{"formula": "beta-Si3N4", "sg": "P63/m", "case": "titanium-carbon pair (TiSi–CSi), charge 0, Cs symmetry, local vibrational mode: the 2nd highest of 2, mostly of atoms other than the defect's C, in a phonon gap", "xc": "RPBE at r2SCAN's lattice", "remark": "its lab check passed, but had no case like this; may lie within the host's longitudinal optical band", "mode frequency (harmonic) [1/cm]": 768}
{"formula": "α-cristobalite SiO2(101) with 4.9 single silanols per nm²", "case": "band of the O-H stretch of OH bonded to Si (the lower in wavenumber of 2 such; one mode per cell) at the reacting site after the step O-Hf(C5H5)(NMe2)2* → O-HfH(C5H5)(NMe2)* + MeN=CH2 (earlier: HfCp(NMe2)3 binds at O-H and loses NMe2 as HNMe2), 1.6 nm² cell", "xc": "PBEsol", "remark": "such values missed their lab check in r2SCAN+rVV10; the product may have lower forms", "harmonic normal-mode frequency [1/cm]": 3248}
{"formula": "surface-hydroxylated α-Al2O3(0001) with bridge-bonded OH at an areal density of 15.3 nm⁻²", "case": "band of the symmetric C-H stretch of CH3 bonded to Si (3 modes per cell) at the reacting site after the step O-H* + SiMe3Cl → O-SiMe3* + HCl, 1.4 nm² cell", "xc": "rev-vdW-DF2", "remark": "such values missed their lab check in r2SCAN+rVV10; the product may have lower forms", "intensity-weighted ⟨ν̃_harm⟩ [1/cm]": 2924}
{"formula": "clean Si(001)-2×1", "case": "band of the twist of SiH2 bonded to two Si (mixed with the motion of the slab's own bonds; one mode per cell) at the reacting site after the step SiH2(g) → SiH2* (at the two atoms of one dimer (bare Si and bare Si)), 2.4 nm² cell", "xc": "r2SCAN+rVV10", "remark": "the product may have lower forms", "harmonic normal-mode frequency [1/cm]": 555, "harmonic frequency of the deuterated isotopologue (D replacing H) [1/cm]": 437}
{"formula": "fluorinated monoclinic HfO2(-111), with 18.3 F per nm²", "case": "band of the Hf-F stretch of F bonded to three Hf (mixed with the skeletal bend at Hf bonded to five F and four O; skeletal bend at Hf bonded to four F and three O; 5 modes per cell), 1.3 nm² cell", "xc": "PBEsol", "remark": "such values missed their lab check in r2SCAN+rVV10; less sure, as it couples to atoms that were held", "intensity-weighted ⟨ν̃_harm⟩ [1/cm]": 366}
{"formula": "4H-SiC", "sg": "P63mc", "case": "interstitial N, 4H polytype, charge +1, C1 but nearly Cs symmetry, local vibrational mode: the 3rd highest of 3, in a phonon gap", "xc": "r2SCAN", "remark": "its lab check passed, but had no case like this", "mode frequency (harmonic) [1/cm]": 646}
{"formula": "2H-WSe2", "case": "selenium-site oxygen (OSe), 2H polytype, at the measured lattice, charge 0, C3v symmetry, local vibrational mode: the highest of 3", "xc": "HSE06", "mode frequency (harmonic) [1/cm]": 533}
{"formula": "GaN(0001), with three F for every four top Ga atoms", "case": "band of the Ga-F stretch of F bonded to Ga (3 modes per cell), 1.0 nm² cell", "xc": "r2SCAN+rVV10", "remark": "the slab has an unscreened polarization field", "intensity-weighted ⟨ν̃_harm⟩ [1/cm]": 658}